Computed values

[SCAN] monoclinic Ta2ReS5Se (space group Cm), neutral S interstitial, 36-site supercell, all Δμ = 0 relative to the elemental phases (remark: doubtful: it includes the strain energy of another functional's geometry): defect formation enthalpy ΔHf = 2.31 eV
[PET-OMat-S (machine-learned potential)] Mo3S3Br (space group R-3), neutral Mo vacancy, 28-atom cell, from the pure elements: defect formation enthalpy ΔHf = 2.50 eV
[HSE06] LaHf2Pd9 (space group P4/mmm), neutral La-on-Pd antisite (site 3 of 4), 24-atom cell, from the pure elements (remark: doubtful: it includes the strain energy of another functional's geometry): defect formation enthalpy ΔHf = 5.10 eV
[r2SCAN] tetragonal Zr2PtPdCu2In2 (space group P-4m2), neutral Zr-on-Pt antisite defect, 32-site supercell, all Δμ = 0 relative to the elemental phases: defect formation enthalpy ΔHf = 3.45 eV